DFT results

compound  case  theory  remark  result
Si0.5Ge0.5(100)-(2×1) with one H per dimer atom, at an adsorbed HCl amount of 4.9 nm⁻²  1.23 nm² supercell  r2SCAN+rVV10  a rebuilt layer, which a real surface needn't reach; one random arrangement of the alloy  mean Bader charge before modification of surface Ge bonded to 1 H of the added atoms 0.19 e; mean QTAIM (Bader) atomic charge of surface Ge in the modified surface, 1 added H attached 0.59 e; mean length of the intact back bonds to Ge, Si before the modification (surface Ge bonded to 1 H of the added atoms) 2.433 Å; mean length of the intact back bonds to Ge, Si after the modification (surface Ge bonded to 1 H of the added atoms) 2.405 Å
hydroxylated rutile SnO2(110), with 4.7 terminal OH and 4.7 bridging OH per nm², after adsorbing 0.8 HCl per nm²  1.29 nm² supercell  r2SCAN+rVV10  sensitive to the slab's thickness  mean Bader charge before modification of surface Sn bonded to 1 Cl of the added atoms 2.60 e; mean QTAIM (Bader) atomic charge of surface Sn in the modified surface, 1 added Cl attached 2.54 e; average initial length of the Sn–O back bonds left unbroken by the modification, for surface Sn atoms that bond to 1 added Cl 2.078 Å; ⟨d(Sn–O)⟩ of the intact back bonds after modification for surface Sn bonded to 1 of the added Cl atoms 2.067 Å
amorphous HfO2 with an initial OH coverage of 6.7 nm⁻², after substitution of 3.3 OH/nm² by Br  1.20 nm² supercell  r2SCAN+rVV10  a rebuilt layer, which a real surface needn't reach; one patch of a glass that a learned potential made  mean Bader charge before modification of surface Hf bonded to 1 Br of the added atoms 2.71 e; mean QTAIM (Bader) atomic charge of surface Hf in the modified surface, 1 added Br attached 2.66 e; average initial length of the Hf–O back bonds left unbroken by the modification, for surface Hf atoms that bond to 1 added Br 2.148 Å; ⟨d(Hf–O)⟩ of the intact back bonds after modification for surface Hf bonded to 1 of the added Br atoms 2.162 Å
molybdenum (100) surface, bare before adsorption, with 20.2 × 10¹⁴ Cl atoms/cm² adsorbed  0.79 nm² supercell  r2SCAN+rVV10  a rebuilt layer, which a real surface needn't reach; r2SCAN+rVV10's magnetism here may be an artefact  mean Bader charge before modification of surface Mo bonded to 1 Cl of the added atoms 0.05 e; mean QTAIM (Bader) atomic charge of surface Mo in the modified surface, 1 added Cl attached 0.29 e; average initial length of the Mo–Mo back bonds left unbroken by the modification, for surface Mo atoms that bond to 1 added Cl 2.707 Å; mean bond distance from surface Mo carrying 1 added Cl to its back-bonded Mo neighbors, intact bonds, after modification 2.699 Å
iridium (111) surface, bare before adsorption, with 11.8 × 10¹⁴ Cl atoms/cm² adsorbed  0.76 nm² supercell  r2SCAN+rVV10  a rebuilt layer, which a real surface needn't reach  average Bader charge before modification on lifted surface Ir bonded to 5 added Cl -0.07 e; mean q_Bader(Ir) after modification, lifted surface Ir bonded to 5 added Cl atoms 0.94 e
initially bare bixbyite In2O3(111), after adsorbing 10.1 HCl per nm²  1.78 nm² cell  r2SCAN+rVV10  a rebuilt layer, which a real surface needn't reach  average Bader charge before modification on lifted surface O bonded to 2 added H -1.27 e; mean q_Bader(O) after modification, lifted surface O bonded to 2 added H atoms -1.22 e; mean intact O–In back-bond length prior to modification for a raised surface O atom that binds 2 added H 2.117 Å; average length of the intact O–In back bonds after surface modification (lifted surface O bonded to 2 added H) 2.260 Å
wurtzite ZnO(0001) hydroxylated with 5.6 bridging OH per nm², after adsorption of 0.9 HF per nm²  1.08 nm² supercell  r2SCAN+rVV10  a rebuilt layer, which a real surface needn't reach; the polar slab has an unscreened field  mean Bader charge before modification of surface Zn bonded to 1 F of the added atoms 1.32 e; mean QTAIM (Bader) atomic charge of surface Zn in the modified surface, 1 added F attached 1.34 e; average initial length of the Zn–O back bonds left unbroken by the modification, for surface Zn atoms that bond to 1 added F 2.026 Å; ⟨d(Zn–O)⟩ of the intact back bonds after modification for surface Zn bonded to 1 of the added F atoms 2.020 Å
reorganized amorphous SiO2 surface with free OH sites after HCl adsorption to a coverage of 0.7 nm⁻²  1.45 nm² supercell  r2SCAN+rVV10  a rebuilt layer, which a real surface needn't reach; one patch of a glass that a learned potential made  mean Bader charge before modification of surface Si bonded to 1 Cl of the added atoms 3.34 e; mean QTAIM (Bader) atomic charge of surface Si in the modified surface, 1 added Cl attached 3.28 e; average initial length of the Si–O back bonds left unbroken by the modification, for surface Si atoms that bond to 1 added Cl 1.635 Å; ⟨d(Si–O)⟩ of the intact back bonds after modification for surface Si bonded to 1 of the added Cl atoms 1.636 Å
rearranged, fluorinated (-111) surface of monoclinic ZrO2 with fluorine on it, after exchange of 2.3 oxygen atoms per square nanometer for 2 F each  1.33 nm² supercell  r2SCAN+rVV10  a rebuilt layer, which a real surface needn't reach  mean Bader charge before modification of surface Zr bonded to 1 F of the added atoms 2.73 e; mean QTAIM (Bader) atomic charge of surface Zr in the modified surface, 1 added F attached 2.74 e; avg. length of intact Zr–F/Zr–O back bonds, before modification, surface Zr binding 1 added F 2.179 Å; mean bond distance ⟨r⟩ after surface treatment for the surviving backbonds to F and O of a surface Zr atom with 1 newly attached F 2.221 Å
initially bare bixbyite Y2O3(111), after adsorbing 9.3 HCl per nm²  1.94 nm² cell  r2SCAN+rVV10  a rebuilt layer, which a real surface needn't reach  average Bader charge before modification on lifted surface O bonded to 2 added H -1.45 e; mean q_Bader(O) after modification, lifted surface O bonded to 2 added H atoms -1.22 e; mean intact O–Y back-bond length prior to modification for a raised surface O atom that binds 2 added H 2.165 Å; average length of the intact O–Y back bonds after surface modification (lifted surface O bonded to 2 added H) 2.309 Å
Cl-covered NiAl(110) at a coverage of 1.1 Cl atoms/nm², starting from the clean surface  0.92 nm² supercell  r2SCAN+rVV10  -  mean Bader charge before modification of surface Ni bonded to 1 Cl of the added atoms -1.81 e; mean QTAIM (Bader) atomic charge of surface Ni in the modified surface, 1 added Cl attached -1.42 e; average initial length of the Ni–Al back bonds left unbroken by the modification, for surface Ni atoms that bond to 1 added Cl 2.448 Å; ⟨d(Ni–Al)⟩ of the intact back bonds after modification for surface Ni bonded to 1 of the added Cl atoms 2.488 Å
a rearranged form of fluorinated rutile TiO2(110), with terminal F and bridging F, after adsorbing 5.2 HF per nm²  1.15 nm² cell  r2SCAN+rVV10  a rebuilt layer, which a real surface needn't reach; sensitive to the slab's thickness  mean Bader charge before modification of surface O bonded to 1 H of the added atoms -1.17 e; mean QTAIM (Bader) atomic charge of surface O in the modified surface, 1 added H attached -1.24 e; average initial length of the O–Ti back bonds left unbroken by the modification, for surface O atoms that bond to 1 added H 2.030 Å; ⟨d(O–Ti)⟩ of the intact back bonds after modification for surface O bonded to 1 of the added H atoms 1.988 Å